DFT results

| compound | case | theory | remark | segregation energy relative to a substitutional site in bulk Rh (negative = favorable segregation) [eV] |
|---|---|---|---|---|
| Nb solute at the Σ5(310)[001] STGB in fcc Rh | replacing the most tightly squeezed rhodium atom, one solute atom for every 0.91 nm² | r2SCAN | this method missed its lab check | -0.23 |